Calculated properties

According to LDA, a (10-10)-oriented trigonal IrPt2 surface (#164) (thickness t = 7.2 Å) has a work function of 5.87 eV. At the HISS level, a (010)-oriented monoclinic Ba2CaTaO6 surface (#12) (thickness t = 8.9 Å) shows a work function of 6.80 eV. At the HISS level, a (010)-oriented monoclinic Y6BiSe5 surface (#12) (thickness t = 12.3 Å) shows a work function of 2.70 eV. According to N12, a (110)-oriented monoclinic WSb2S surface (#12) (thickness t = 6.3 Å) has a work function of 4.16 eV. At the LDA level, a (010)-oriented monoclinic CaAg2ZnF8 surface (#12) (thickness t = 10.3 Å) shows a work function of 7.33 eV. According to HSE06, a (10-10)-oriented trigonal Mg3RhCu2 surface (#164) (thickness t = 11.4 Å) has a work function of 3.61 eV. According to optPBE-vdW, a (101)-oriented tetragonal MgLa2Cu2 surface (#127) (thickness t = 3.5 Å) has a work function of 3.15 eV. According to HISS, a (110)-oriented tetragonal Pd5Ni surface (#123) (thickness t = 3.8 Å) has a work function of 4.84 eV. At the HSE06 level, a (001)-oriented tetragonal ZrCuGe surface (#129) (thickness t = 6.7 Å) shows a work function of 3.30 eV. According to HSE06, a (110)-oriented tetragonal BaAg2Sb2 surface (#129) (thickness t = 4.8 Å) has a work function of 3.99 eV. According to r²SCAN+rVV10, a (10-11)-oriented rhombohedral Co3Cu2 surface (#166) (thickness t = 6.4 Å) has a work function of 4.59 eV. At the PBEsol level, the (110) surface of RuPtNi3Al5 (P4mm) (4.2 Å film) shows a work function of 4.87 eV. According to r2SCAN, a (100)-oriented tetragonal LaIrGa3 surface (#107) (thickness t = 8.6 Å) has a work function of 3.94 eV. According to r2SCAN, a (001)-oriented tetragonal ordered Ta0.5Nb0.5C surface (#141) (thickness t = 8.9 Å) has a work function of 3.53 eV. At the HSE06 level, a (100)-oriented monoclinic NiTi surface (#11) (thickness t = 11.3 Å) shows a work function of 3.03 eV. At the optB88-vdW level, the (100) surface of TaNb2C3 (P4/nmm) (9.4 Å film) shows a work function of 4.16 eV. According to r²SCAN+rVV10, the (100) surface of ZrTiGeSi3 (C2) (8.7 Å film) has a work function of 4.13 eV. According to PBEsol, a (010)-oriented orthorhombic CrNiP surface (#62) (thickness t = 7.0 Å) (remark: not the ground state) has a work function of 4.69 eV. At the PBEsol+SOC level, a (101)-oriented tetragonal Fe2CoB2 surface (#127) (thickness t = 3.8 Å) shows a work function of 4.71 eV. According to HSE06, the (101) surface of Mn2AgAl3 (P4/mmm) (10.7 Å film) has a work function of 4.12 eV. According to HSE06, a (100)-oriented orthorhombic MgNi5 surface (#65) (thickness t = 10.7 Å) (remark: doubtful: the run may have ended in a false, metastable or unconverged electronic or spin state) has a work function of 4.00 eV. At the r²SCAN+SOC level, a (100)-oriented tetragonal ZrAuCu surface (#107) (thickness t = 6.8 Å) shows a work function of 3.79 eV. According to r2SCAN, a (10-11)-oriented rhombohedral Pd2AgSn4 surface (#166) (thickness t = 11.2 Å) has a work function of 4.40 eV. At the rMS-RPBEl level, the (110) surface of Hf4ZrRh (P4/mmm) (4.5 Å film) shows a work function of 3.76 eV. At the r²SCAN+SOC level, a (100)-oriented monoclinic HfAu5 surface (#12) (thickness t = 8.8 Å) shows a work function of 4.93 eV. At the mBEEF level, a (010)-oriented orthorhombic SrPd2Al surface (#59) (thickness t = 13.8 Å) shows a work function of 3.62 eV. According to rev-vdW-DF2, a (100)-oriented tetragonal Ba2Ca2SbBiS surface (#107) (thickness t = 7.8 Å) has a work function of 3.00 eV. According to PBEsol, a (010)-oriented monoclinic AuCuF6 surface (#14) (thickness t = 11.0 Å) has a work function of 8.52 eV. At the r2SCAN level, the (11-20) surface of K2PdNiH6 (P-3m1) (8.4 Å film) shows a work function of 2.45 eV. At the optB86b-vdW level, a (11-20)-oriented rhombohedral BaPdAgZn surface (#160) (thickness t = 11.2 Å) shows a work function of 3.25 eV. According to r²SCAN+SOC, a Vac(Te)^{0} center (next to 2 Hf and 1 Ti) in a sheet of ordered Hf0.5Zr0.25Ti0.25Te2 (cell size N_atoms = 36) has a work function of 4.67 eV. According to rVV10+SOC, a (001)-oriented orthorhombic UTcC2 surface (#62) (thickness t = 11.0 Å) has a work function of 4.85 eV.